First-principles data

SiIOCH3 on the Si-terminated ZrSi2(021) surface (axes c < a < b) was studied in rev-vdW-DF2, where its net Bader charge on the adsorbate equals -0.16 e, its work function change on adsorption (one adsorbate per 0.92 nm²) equals -0.27 eV and its highest harmonic wavenumber of the adsorbate equals 3022 cm-1.
The complex formed by Pt at a substitutional site and Sb at a substitutional site in silicon (ground-state configuration in each charge state) was studied in DD-r2SCAN (remark: the spin is unsure), where its lowest principal value of the elastic dipole (positive if it expands the crystal) (charge -1, Fermi level at the valence band top) equals -3.3 eV, its middle principal value of the elastic dipole (positive if it expands the crystal) (charge -1, Fermi level at the valence band top) equals 11.1 eV and its highest principal value of the elastic dipole (positive if it expands the crystal) (charge -1, Fermi level at the valence band top) equals 11.6 eV.
an adsorbed Co monomer on N-modified Cu(100) (¼ ML N) was studied in r2SCAN+rVV10 (remark: the adatom is metastable, as it's lower once it enters or rearranges the surface; the added element's arrangement is assumed), where its distance to the nearest N atom (at its lowest site) equals 1.67 Å, its height above the clean surface's outermost atom (at its lowest site) equals 1.21 Å, its Bader charge (at its lowest site) equals 0.52 e and its magnitude of its Hirshfeld spin moment (at its lowest site) equals 1.82 μB.
Within r²SCAN, C diffusion along the (10-11)[1-210] symmetric tilt grain boundary in hcp Ru (remark: this method missed its lab check) is found to have a segregation energy from its most stable site in bulk Ru (negative if bound) of -0.45 eV.